Simulation summary

Crystal & Space group & System & Method & Remark & Energy relative to the ordered P4̄3m structure [meV/atom] \\
\hline
cubic ZnHg₃S₄ & P4̄3m & ordered variant in P4̄2m & Stillinger-Weber (force field) & - & 0.000 \\
orthorhombic Cu₃SbS₄ & Amm2 & ordered variant in Imm2 & HSE06 & doubtful: it includes the strain energy of another functional's geometry & 106.8 \\
NaAu3ZrTe4 & Imm2 & - & WC & doubtful: it includes the strain energy of another functional's geometry & 59.61 \\
tetragonal NbAu₃Te₄ & P4̄2m & - & vdW-DF2 & doubtful: it includes the strain energy of another functional's geometry & 71.33 \\